First-principles data

We ran at 0 K, r2SCAN+rVV10 on trigonal LiTlMg<sub>2</sub>Te<sub>3</sub> (P3m1) and found that its maximum clamped Pockels coefficient r^S is 7.45 pm/V, its maximum clamped electro-optic figure of merit n³r is 104.1 pm/V and its maximum clamped n³r/ε (ε along the applied field) is 10.44 pm/V.
When orthorhombic K<sub>2</sub>TiS<sub>3</sub> (Imm2) is calculated with at 0 K, r2SCAN+rVV10, the maximum clamped Pockels coefficient r^S is 12.25 pm/V, the maximum clamped electro-optic figure of merit n³r is 139.0 pm/V and the maximum clamped n³r/ε (ε along the applied field) is 9.26 pm/V.
When LiVMo3O12 (P1) is calculated with at 0 K, r2SCAN+rVV10, the maximum clamped Pockels coefficient r^S is 34.59 pm/V, the maximum n³r (clamped) is 488.0 pm/V and the constant-strain n³r normalised by the permittivity along the field for the most favourable direction is 18.01 pm/V.
When orthorhombic Li<sub>4</sub>ScTaO<sub>6</sub> (Immm) is calculated with at 0 K, the Pockels tensor, the maximum clamped Pockels coefficient r^S is 0.00 pm/V, the maximum clamped n³r/ε (ε along the applied field) is 0.00 pm/V and the maximum clamped electro-optic figure of merit n³r is 0.0 pm/V.
We ran at 0 K, r2SCAN on monoclinic Ag<sub>3</sub>PS<sub>4</sub> (silver orthothiophosphate) (Cm) and found that its maximum clamped Pockels coefficient r^S is 4.10 pm/V, its maximum clamped electro-optic figure of merit n³r is 65.8 pm/V and its maximum clamped n³r/ε (ε along the applied field) is 7.08 pm/V.
We ran at 0 K, PBEsol on monoclinic Ba<sub>2</sub>TiOF<sub>6</sub> (Cc) and found that its maximum clamped Pockels coefficient r^S is 27.59 pm/V, its maximum n³r (clamped) is 169.5 pm/V and its maximum clamped n³r/ε (ε along the applied field) is 11.20 pm/V.
We ran at 0 K, the Pockels tensor on orthorhombic Ba<sub>2</sub>HOBr (Cmme) and found that its maximum clamped Pockels coefficient r^S is 0.00 pm/V, its maximum clamped n³r/ε (ε along the applied field) is 0.00 pm/V and its maximum clamped electro-optic figure of merit n³r is 0.0 pm/V.
We ran at 0 K, r2SCAN+rVV10 on trigonal KLiHgS<sub>2</sub> (P3m1) and found that its maximum clamped Pockels coefficient r^S is 14.90 pm/V, its maximum n³r (clamped) is 188.6 pm/V and its constant-strain n³r normalised by the permittivity along the field for the most favourable direction is 14.86 pm/V.